{"compound": "Ra(NO3)2", "space_group": "Pa-3", "system": "(111) surface", "method": "r²SCAN+rVV10", "surface energy [J/m²]": 0.33}
{"compound": "TiTa3Si2", "space_group": "Cmmm", "system": "(100) surface", "method": "r2SCAN", "surface energy [J/m²]": 3.03}
{"compound": "MgS (magnesium sulfide)", "space_group": "P6_3/mmc", "system": "(10-13) facet", "method": "r2SCAN", "surface energy [J/m²]": 0.82}
{"compound": "Mg2PN3", "space_group": "Cmc21", "system": "(100) surface", "method": "r2SCAN", "surface energy [J/m²]": 1.52}